[r²SCAN] amorphous gallium zinc oxide with an atomic Ga:Zn ratio of 2:1, O atom (bonded to 1 Ga and 2 Zn; 2.97 Å from the defect) at interstitial H (charge +1; as a hydroxyl; nearest metals Ga at 2.4 Å, Zn at 2.5 Å, Zn at 2.6 Å, Ga at 2.8 Å and Ga at 3.1 Å) (remark: such values missed their lab check; a learned potential made the glass): quadrupole coupling C_Q of ¹⁷O = 5.24 MHz, field-gradient asymmetry η = 0.85
[r²SCAN] a-InGaZnO4 cooled at a rate of 3 × 10¹² K/s, O atom (bonded to 1 Ga and 2 Zn; to 1 Ga and 3 Zn without the defect; 2.35 Å from the defect) at an O vacancy holding two H (charge 0; as two H on metals; the missing O was bonded to 2 In and 2 Zn; nearest metals In at 2.0 Å, Zn at 2.0 Å, Zn at 2.2 Å, In at 2.7 Å and Ga at 3.3 Å) (remark: such values missed their lab check; a learned potential made the glass): quadrupole coupling C_Q of ¹⁷O = 5.27 MHz, field-gradient asymmetry η = 0.55